{"formula": "alpha-Ge", "case": "Ga on a lattice site (Ga_Ge), in its lowest form at each charge", "xc": "DD-r²SCAN", "principal value of the isotropic elastic dipole tensor, P, for q = -1 and EF = E_VBM (positive = expansive) [eV]": 0.3}
{"formula": "zinc-blende GaAs", "case": "Ge interstitial (Geᵢ), in the lowest form on its migration path", "xc": "r²SCAN", "remark": "this method missed its lab check", "principal value of the isotropic elastic dipole tensor, P, for q = +2 and EF = E_VBM (positive = expansive) [eV]": 10.6}
{"formula": "fcc Rh", "case": "Hf on a lattice site (Hf_Rh)", "xc": "RPBE", "remark": "the same calculation in PBEsol missed its lab check", "isotropic elastic dipole (positive for lattice expansion) [eV]": 9.0}
{"formula": "diamond cubic Si", "sg": "Fd-3m", "case": "Ir on Si's site, in its lowest form at each charge", "xc": "r²SCAN", "principal value of the isotropic elastic dipole tensor, P, for q = +1 and EF = E_VBM (positive = expansive) [eV]": -1.5}